First-principles data

[rev-vdW-DF2//r2SCAN+rVV10] a-HfO2 (F coverage: 6.7 nm⁻²), reaction [C4H9S]* + Ru(tmm)(CO)3 → [C4H9S]Ru(tmm)(CO)2* + CO (Ru(tmm)(CO)3 = tricarbonyl(trimethylenemethane)ruthenium) at a full inhibitor layer of butanethiol (bound by BuSH + F* → C4H9S* + HF; 4.2 per nm²), less one molecule per cell,, in-plane cell area 1.19 nm² (remark: not checked against measurements; one patch of a glass that a learned potential made; the slab has a lower form): reaction energy (from the separated reactants to the adsorbed products) = 0.83 eV
[HSE06-D3(BJ)//r2SCAN+rVV10] amorphous MoO3 slab with a surface OH density of 4.1 per nm², modeling the native oxide on molybdenum, reaction Ru(tmm)(CO)3 → Ru(tmm)(CO)2* + CO (Ru(tmm)(CO)3 = tricarbonyl(trimethylenemethane)ruthenium) at a full inhibitor layer of butanethiol (bound by BuSH + OH* → C4H9S* + H2O; 4.1 per nm²), in-plane cell area 1.46 nm² (remark: not checked against measurements; one patch of a glass that a learned potential made): reaction energy (from the separated reactants to the adsorbed products) = 1.34 eV
[HSE06-D3(BJ)//r2SCAN+rVV10] a-SiO2 (4.1 OH/nm²), reaction CoCp(CO)2 → Co(C5H5)(CO)* + CO (CoCp(CO)2 = dicarbonyl(cyclopentadienyl)cobalt) at a full inhibitor layer of (dimethylamino)trimethylsilane (bound by SiMe3(NMe2) + H* → SiC3H9* + C2H7N; 2.8 per nm²), less one molecule per cell,, in-plane cell area 1.45 nm² (remark: not checked against measurements; one patch of a glass that a learned potential made; the slab has a lower form): reaction energy (from the separated reactants to the adsorbed products) = 1.23 eV, reaction energy (from the separated reactants to the separated products) = 1.24 eV
[optB88-vdW//r2SCAN+rVV10] AlN(0001), with NH2 on three in four of the top Al atoms and NH3 on the rest, carrying the product of N-H* + Ru(cymene)(chd) → N-Ru(cymene)(chd·H)*, reaction Ru(cymene)(chd·H)* + H2 → RuH(cymene)* + chd·H2, in-plane cell area 1.00 nm² (remark: not checked against measurements; the polar slab has an unscreened field; the precursor's own reaction is doubtful): reaction energy (from the separated reactants to the adsorbed products) = -0.89 eV, reaction energy (from the separated reactants to the separated products) = 0.10 eV, reaction energy (from the separated reactants to the separated products, with the surface annealed) = -0.19 eV, desorption energy of the gaseous product = 0.99 eV
[rev-vdW-DF2//r2SCAN+rVV10] a-Al2O3 (7.2 OH/nm²), reaction acetone → acetone* (bound by its C and its O, with one of the surface's OH pulled off it and onto the C in the product's settled form), in-plane cell area 1.11 nm² (remark: not checked against measurements; one patch of a glass that a learned potential made; the slab has a lower form): reaction energy (from the separated reactants to the adsorbed products, with the surface annealed) = -0.70 eV
[optB88-vdW//r2SCAN+rVV10] amorphous WO3 with 4.1 OH per nm² (a model of tungsten's native oxide), carrying the product of O-H* + MoCp2H2 → O-MoH2(C5H5)* + CpH, reaction MoH2(C5H5)* + H2 → MoH3* + CpH, in-plane cell area 1.46 nm² (remark: not checked against measurements; one patch of a glass that a learned potential made): reaction energy (from the separated reactants to the separated products) = 1.67 eV
[RPBE//r2SCAN+rVV10] Ru(0001) surface covered by disordered RuO2 with 3.8 OH/nm² (Ru native-oxide model), reaction C2H3O2* → C2H3O* + O* at a full inhibitor layer of acetic acid (bound by AcOH + OH* → C2H3O2* + H2O; 3.8 per nm²), in-plane cell area 1.57 nm² (remark: r2SCAN+rVV10 missed its lab check on layers' densities and losses; its electronic state is in doubt; one patch of a glass that a learned potential made; the products may lie far above their lowest places): reaction energy (to the adsorbed products) = 1.83 eV
[rev-vdW-DF2//r2SCAN+rVV10] bare Co(0001) slab, reaction C2H5O* + H2O → EtOH + OH* at a full inhibitor layer of ethanol (bound by EtOH → C2H5O* + ½ H2; 5.4 per nm²), in-plane cell area 1.47 nm² (remark: r2SCAN+rVV10 missed its lab check on layers' densities and losses): reaction energy (from the separated reactants to the adsorbed products) = 0.16 eV, reaction energy (from the separated reactants to the separated products) = 0.55 eV, desorption energy of the gaseous product = 0.40 eV
[r2SCAN+rVV10] bare W(110) slab, reaction HfCl4 → HfCl3* + Cl* at a full inhibitor layer of imidazole (bound by imidazole → C3H3N2* + ½ H2; 6.1 per nm²), less one molecule per cell,, in-plane cell area 1.48 nm² (remark: not checked against measurements; the inhibitors move aside, over an unknown barrier): reaction energy (from the separated reactants to the adsorbed products) = -1.62 eV
[optB88-vdW//r2SCAN+rVV10] clean TiN(100) surface, reaction Ru(tmm)(CO)3 → Ru(tmm)(CO)2* + CO* (Ru(tmm)(CO)3 = tricarbonyl(trimethylenemethane)ruthenium) at a full inhibitor layer of acetone (bound by acetone → C3H5O* + ½ H2; 3.4 per nm²), in-plane cell area 1.78 nm² (remark: not checked against measurements; its electronic state is in doubt; other bonds change too): reaction energy (from the separated reactants to the adsorbed products) = 0.33 eV
[r2SCAN+rVV10] bare Ru(10-10) slab, reaction [C6H5N]H* + Ru(EtCp)2 → [C6H5N]Ru(EtCp)* + EtCpH (Ru(EtCp)2 = bis(ethylcyclopentadienyl)ruthenium) at a full inhibitor layer of aniline (bound by aniline → C6H6N* + ½ H2; 3.3 per nm²), in-plane cell area 0.92 nm² (remark: not checked against measurements; a spectator ligand has slipped on or left its metal; r2SCAN+rVV10's magnetism here may be an artefact): reaction energy (from the separated reactants to the adsorbed products) = 2.38 eV
[ωB97M-V//r2SCAN+rVV10] 2×1 reconstruction of Si(100) with one NH2 and one H coadsorbed on each dimer and NH2 at the same end of every dimer in a row, reaction Mo(CO)6 → Mo(CO)5* + CO, in-plane cell area 1.18 nm² (remark: not checked against measurements): reaction energy (from the separated reactants to the adsorbed products) = 0.01 eV, reaction energy (from the separated reactants to the separated products) = 0.16 eV, desorption energy of the gaseous product = 0.16 eV